First-principles data

1. Li2Be2Se3 [R-3m]: HSE06+D3 enthalpy of formation -0.94 eV/atom